{"formula": "orthorhombic ordered Hf0.5ZrTi0.5N", "sg": "Amm2, No. 38", "case": "(010) slab, d_slab = 7.6 Å", "xc": "DFT-PBEsol", "density of states within about 0.2 eV of the Fermi energy [states/eV per atom]": 0.902}
{"formula": "Bi4As3", "sg": "R-3m", "case": "neutral Bi vacancy (6-fold site), 28-atom cell", "xc": "DFT-r2SCAN", "average outward displacement of the defect's nearest neighbors [Å]": 0.014, "maximum host-atom displacement Δr_max [Å]": 0.266}
{"formula": "tetragonal Mn8Si", "sg": "I4/mmm, No. 139", "case": "(110) slab, d_slab = 15.6 Å", "xc": "DFT-PBEsol", "remark": "doubtful", "net spin moment [Bohr magnetons per atom]": 0.1}
{"formula": "monoclinic V2IrCoSi2", "sg": "Pm, No. 6", "case": "neutral vanadium monovacancy (v_V) (site 4 of 8), relative to the pure elements, supercell of 48 atoms", "xc": "DFT-r2SCAN", "defect formation enthalpy ΔH_f [eV]": 3.0}
{"formula": "Ti3S", "sg": "Cmcm", "xc": "PBEsol+DMFT", "max. long-lived d moment (PM state) [μ_B]": 0.178, "largest instantaneous d-electron local moment [μ_B]": 1.651, "quasiparticle mass enhancement factor m*/m_b": 1.207}
{"formula": "trigonal CV2", "sg": "P-3m1, No. 164", "case": "tin replacing vanadium (Sn_V), Sn doping level: 16.7%", "xc": "vdW-DF3-opt2", "remark": "doubtful: the average over energy may be far from the value at the Fermi level itself, and can even change the other way", "density of states within about 0.4 eV of the Fermi energy [states/eV per atom]": 0.586}
{"formula": "Ni5Si2", "sg": "P2/m", "case": "Pt substituting for Ni (11-fold site), 1 in 20", "xc": "DFT-r2SCAN", "substitution energy [eV]": -0.1}
{"formula": "Sn6Ge14As", "sg": "P1", "case": "far pair", "xc": "DFT-PBEsol", "remark": "doubtful", "E(pair) − E(isolated defects) [eV]": 0.270}
{"formula": "tetragonal K4OBr2", "sg": "I4/mmm, No. 139", "xc": "DFT-PBEsol", "formation enthalpy [eV atom⁻¹]": -1.5}
{"formula": "monoclinic RbBeI3", "sg": "C2/m, No. 12", "case": "selenium replacing iodine (Se_I) (3-fold site), 1 in every 18 substituted", "xc": "DFT-PBEsol", "substitution energy [eV]": 1.5}
{"formula": "tetragonal CaZn4Ge3", "sg": "P4/mmm, No. 123", "case": "gallium replacing germanium (Ga_Ge) (5-fold site), 1 in every 12 substituted", "xc": "DFT-r2SCAN", "substitution energy [eV]": -0.3}
{"formula": "trigonal HfSnPtS6", "sg": "P312, No. 149", "xc": "DFT (LDA)", "remark": "doubtful", "directionally averaged hole effective mass (harmonic mean) [m_0]": 1.056}
{"formula": "monoclinic ordered InP0.125As0.375Sb0.5", "sg": "Pm, No. 6", "case": "neutral antimony monovacancy (V_Sb) (site 4 of 4), relative to the pure elements, supercell of 32 atoms", "xc": "DFT (LDA)", "remark": "doubtful: it includes the strain energy of another functional's geometry", "defect formation enthalpy ΔH_f [eV]": 2.6}
{"formula": "trigonal Pt2In3", "sg": "P-3m1, No. 164", "case": "(0001) slab, d_slab = 16.6 Å", "xc": "v2-sregTM", "density of states within about 0.2 eV of the Fermi energy [states/eV per atom]": 0.256}
{"formula": "cubic YGa3", "sg": "Pm-3m, No. 221", "case": "(111) slab, d_slab = 12.2 Å", "xc": "DFT (LDA)", "work function [eV]": 3.9}
{"formula": "VMnAl2", "case": "(110) film, slab thickness of about 12 Å", "xc": "PBEsol+DMFT", "max. long-lived d moment (PM state) [μ_B]": 1.564, "largest instantaneous d-electron local moment [μ_B]": 2.454, "quasiparticle mass enhancement factor m*/m_b": 2.148}
{"formula": "zinc(II) oxide", "case": "cobalt replacing zinc (Co_Zn), 1 in every 24 substituted", "xc": "DD-r²SCANH", "remark": "doubtful", "computed maximum gap around the Fermi energy [eV]": 2.872, "observed": "undoped ZnO (adamantine, P63mc): band gap 3.3 eV (300 K)"}
{"formula": "hexagonal Ni2AgIn", "sg": "P-6m2, No. 187", "case": "magnesium replacing indium (Mg_In) (9-fold site), 1 in every 9 substituted", "xc": "MS1", "density of states within about 0.4 eV of the Fermi energy [states/eV per atom]": 0.957}
{"formula": "orthorhombic Mn2PtPd", "sg": "Pmmm, No. 47", "xc": "DFT-PBEsol", "remark": "not the ground state", "a-axis lattice constant [Å]": 2.899, "cell parameter along the b axis [Å]": 3.426, "c [Å]": 5.807, "density [g cm⁻³]": 11.84, "mean NN distance [Å]": 2.672, "min. internuclear distance [Å]": 2.671}
{"formula": "tetragonal NbIrNiZn", "sg": "I-4m2, No. 119", "case": "platinum replacing nickel (Pt_Ni), 1 in every 8 substituted", "xc": "DFT-HSE06", "remark": "doubtful: the average over energy may be far from the value at the Fermi level itself, and can even change the other way", "density of states within about 0.4 eV of the Fermi energy [states/eV per atom]": 0.271}
{"formula": "monoclinic W2O3IBr3", "sg": "Cm, No. 8", "xc": "TM", "remark": "doubtful: it includes the strain energy of another functional's geometry", "alloy formation enthalpy from the C2/m parent compounds W2O3I4 and W2O3Br4 [meV per atom]": -12.26}
{"formula": "WSTe", "case": "neutral tellurium on the tungsten site (Te_W) (12-fold site) in a sheet, 36 atoms/cell", "xc": "DFT-HSE06", "conduction band minimum below the vacuum level [eV]": 4.5}
{"formula": "tetragonal TaWAu", "sg": "P4/nmm, No. 129", "case": "(100) slab, d_slab = 4.9 Å", "xc": "DFT-PBEsol", "computed energy band gap [eV]": 0.0}
{"formula": "monoclinic Sc4Cu3AuGa4", "sg": "Pm, No. 6", "xc": "PET-MAD-S 1.6 (machine-learned potential)", "transverse elastic wave velocity in the polycrystal [km/s]": 2.632, "Debye temperature derived from elastic moduli [K]": 340.4}